DFT results

* the reaction CH3C(O)2CHC(CH3)O* → acac* + O* on Ru(10-11), acac: acetylacetonate: harmonic transition-state theory on optB88-vdW//rev-vdW-DF2 (remark: the same calculation in rev-vdW-DF2 missed its lab check on barriers) log10 kf(200 °C) in s⁻¹ 11.2, log10 kf(300 °C) in s⁻¹ 11.6, log10 kf(400 °C) in s⁻¹ 11.9, log10 of the backward rate constant in site⁻¹ s⁻¹ at 300 °C and unit coverages 2.7
* surface reaction Zn(C2H5)2F(ads) + MoF5(ads) → Mo(C2H5)F5(ads) + Zn(C2H5)F(ads) on Mo(110): harmonic transition-state theory on rev-vdW-DF2 (remark: this method missed its lab check on barriers; a bond is so stretched that an adsorbate may be little more than its pieces; the barrier may be far too high, as the path may not begin at the reactant's lowest pose; only an estimate, as no saddle converged; a reactant or product has no intact minimum) 200 °C forward rate constant per site at unit coverages, log10(k/s⁻¹) 2.6, 300 °C forward rate constant per site at unit coverages, log10(k/s⁻¹) 4.3, 400 °C forward rate constant per site at unit coverages, log10(k/s⁻¹) 5.5
* reaction Ir(Cp)* → Ir(cyclo[CCHCHCHCH])* + H* on Ir(111): harmonic transition-state theory on r2SCAN+rVV10//rev-vdW-DF2 (remark: the same calculation in rev-vdW-DF2 missed its lab check on barriers) log10 kf(200 °C) in s⁻¹ -2.0, log10 kf(300 °C) in s⁻¹ 0.4, log10 kf(400 °C) in s⁻¹ 2.2, log10 of the backward rate constant in site⁻¹ s⁻¹ at 300 °C and unit coverages 5.5
* surface reaction Rh(CH2CHCH2)3_ads → Rh(CH2CHCH2)2_ads + CH2CHCH2_ads on Rh(111) with an O precoverage of 10.2 × 10¹⁴ atoms/cm², 1.57 nm² cell: harmonic transition-state theory on RPBE//rev-vdW-DF2 (remark: the path may rise further; only an estimate, as no saddle converged; may be too fast, as any rise to the separated fragments isn't counted; the reactant is unbound in this method, so this means little) log10 kf(200 °C) in s⁻¹ 11.4, log10 kf(300 °C) in s⁻¹ 11.5, log10 kf(400 °C) in s⁻¹ 11.7
* reaction Ni(EtCp)* → Ni(cyclo[C(CHCH3)CHCHCHCH])* + H* on Ni(111): harmonic transition-state theory on rev-vdW-DF2 (remark: this method missed its lab check on barriers) log10 kf(200 °C) in s⁻¹ 5.9, log10 kf(300 °C) in s⁻¹ 7.1, log10 kf(400 °C) in s⁻¹ 7.9, log10 of the backward rate constant in site⁻¹ s⁻¹ at 300 °C and unit coverages 5.5
* CHCHCHCHC(ads) → CHCHCH(ads) + CHC(ads) on PtSi(011) with Si termination, axes b < a < c: harmonic transition-state theory on RPBE//rev-vdW-DF2 (remark: the surface itself rearranges) log10 kf(200 °C) in s⁻¹ -3.9, log10 kf(300 °C) in s⁻¹ -0.8, log10 kf(400 °C) in s⁻¹ 1.4
* MoO(NH3)Cl3* → MoOCl3* + NH3* on the Mo/N-terminated β-Mo2N(001) surface: harmonic transition-state theory on optB88-vdW//rev-vdW-DF2 (remark: the same calculation in rev-vdW-DF2 missed its lab check on barriers; only an estimate, as no saddle converged) log10 kf(200 °C) in s⁻¹ 4.2, log10 kf(300 °C) in s⁻¹ 5.9, log10 kf(400 °C) in s⁻¹ 7.1
* the reaction Ni(CH2CHCH2)(Cp)* → Ni(Cp)* + CH2CHCH2* on Ni-terminated δ-Ni2Si(100) (axes b < a < c): harmonic transition-state theory on RPBE//rev-vdW-DF2 (remark: the saddle is mainly another motion than the bond's breaking) log10 kf(200 °C) in s⁻¹ 11.4, log10 kf(300 °C) in s⁻¹ 11.7, log10 kf(400 °C) in s⁻¹ 11.9, log10 of the backward rate constant in site⁻¹ s⁻¹ at 300 °C and unit coverages 5.3, log10 γ at 300 °C, γ = reaction probability per gas-surface collision 0.0
* CH2C(C)CH2(ads) → CH2CCH2(ads) + C(ads) on θ-CuAl2(001) with Al termination: harmonic transition-state theory on r2SCAN+rVV10//rev-vdW-DF2 (remark: the same calculation in rev-vdW-DF2 missed its lab check on barriers; the surface itself rearranges; the saddle has no imaginary mode on a rigid slab; a much lower path may exist) log10 kf(200 °C) in s⁻¹ -6.3, log10 kf(300 °C) in s⁻¹ -2.9, log10 kf(400 °C) in s⁻¹ -0.5
* the reaction Ta(NH2)Br2* → Ta(NH2)Br* + Br* on N-terminated ε-TaN(10-11): harmonic transition-state theory on optB88-vdW//rev-vdW-DF2 (remark: the same calculation in rev-vdW-DF2 missed its lab check on barriers) log10 kf(200 °C) in s⁻¹ 11.0, log10 kf(300 °C) in s⁻¹ 11.2, log10 kf(400 °C) in s⁻¹ 11.3, log10 of the backward rate constant in site⁻¹ s⁻¹ at 300 °C and unit coverages 6.2
* Ti(NH)I3* → TiNI3* + H* on N/Ti-terminated TiN(100): harmonic transition-state theory on r2SCAN+rVV10//rev-vdW-DF2 (remark: the same calculation in rev-vdW-DF2 missed its lab check on barriers) log10 kf(200 °C) in s⁻¹ -3.1, log10 kf(300 °C) in s⁻¹ -0.3, log10 kf(400 °C) in s⁻¹ 1.6, log10 of the backward rate constant in site⁻¹ s⁻¹ at 300 °C and unit coverages 6.3
* PH3* → PH2* + H* on Al/Co-terminated CoAl(110): harmonic transition-state theory on RPBE//rev-vdW-DF2 (remark: the saddle is mainly another motion than the bond's breaking) log10 kf(200 °C) in s⁻¹ 10.8, log10 kf(300 °C) in s⁻¹ 11.0, log10 kf(400 °C) in s⁻¹ 11.1, log10 of the backward rate constant in site⁻¹ s⁻¹ at 300 °C and unit coverages 2.7, log10 γ at 300 °C, γ = reaction probability per gas-surface collision 0.0
* SiH4* + Cl* -> SiH3* + HCl* on Ni/Si-terminated NiSi (111): harmonic transition-state theory on RPBE//rev-vdW-DF2 (remark: DFT didn't follow the whole path) 200 °C forward rate constant per site at unit coverages, log10(k/s⁻¹) -3.3, 300 °C forward rate constant per site at unit coverages, log10(k/s⁻¹) -0.8, 400 °C forward rate constant per site at unit coverages, log10(k/s⁻¹) 0.9, log10 of the backward rate constant in site⁻¹ s⁻¹ at 300 °C and unit coverages 4.6